zinc-blende CSi by PET-OMat-S (machine-learned potential) -> energy relative to the R3m structure -4.98 meV/atom